Q: What does HSE06, with r2SCAN's spin-orbit correction give for YCdSnSbO₇ in Imma (wavelength: 248, thickness: 2000, diameter: 50, bias: 3, gap: HSE06, bands: semilocal)?
A: The calculated band gap in the photodiode is 3.74 eV.

Q: What does r2SCAN give for cubic perovskite SrFeO₃ in Pm-3m?
A: The density is 5.66 g/cm³, the energy above competing phases is -16 meV/atom, the cohesive energy is 5.28 eV/atom and the states at Fermi level is 0.17 per eV per atom.
In experiments on it, the density is 5.488 g/cm³ (perovskite, from unit-cell volume).

Q: What does r2SCAN give for ScTi₁₃N₁₆ in P4/mmm?
A: The shear modulus is 200 GPa and the Young's modulus is 478 GPa.

Task: estimate the G₀W₀@r2SCAN (with r2SCAN's spin-orbit coupling added) result for KLaCd₂Te₂S₂ in P-3m1.
Answer: calculated least direct gap by G0W0 with spin-orbit coupling 2.60 eV and calculated excess of the least direct gap over the band gap by G0W0 with spin-orbit coupling 0.00 eV

Task: estimate the r2SCAN result for NaGaSi₇ in C2/m.
Answer: density 2.69 g/cm³ and cohesive energy 4.09 eV/atom

Task: estimate the r2SCAN result for Cu₁₁Zn₃GeS₁₅ in Cm.
Answer: formation energy -0.4 eV/atom

Q: What does r2SCAN+U give for CuBe₃CoO₅ in R3m?
A: The volume is 8 Å³/atom.

Task: estimate the r2SCAN result for K6NaMg7H8F13 in Cm.
Answer: calculated least direct gap 4.45 eV

Task: estimate the HSE06 result for La₂Zr₃N₆ in C2/m.
Answer: calculated least direct gap 1.73 eV, density 6.30 g/cm³ and energy above competing phases 76 meV/atom

Q: What does PBEsol give for Re₄RuAl₃ in P4/mmm?
A: The formation energy is -0.3 eV/atom.

Q: What does r2SCAN give for Zr₃Ru₂CuIn₃ in P-62m?
A: The logarithmic mean energy of the phonons that couple in r2SCAN is 15.7 meV, the London penetration depth without defects in r2SCAN is 77 nm, the coherence length without defects in r2SCAN is 447 nm and the product of λ and the phonons' mean square energy in r2SCAN is 142 meV².

Task: estimate the G₀W₀@r2SCAN, with spin-orbit coupling where it matters, at 300 K result for SiC in P6₃ (start: r²SCAN, carriers: holes).
Answer: density-of-states mass of the holes by G0W0 1.47 mₑ